Simulation summary

KLaNiWO₆ (P2₁/m) by HSE06 -> calculated VBM–CBM gap 4.53 eV
Ca₂TiO₄ (Pbca) by r²SCAN -> V/N 12.4 A^3/atom
La₂Pt₂O₅ (P4₂/m) by DD-RSH-CAM with spin-orbit coupling -> calculated lowest direct band-to-band transition energy minus band gap in DD-RSH-CAM 0.00 eV
Cu₃AlSiSe₅ (Cc), (010)-oriented surface by r²SCAN -> surface energy 0.25 J m-2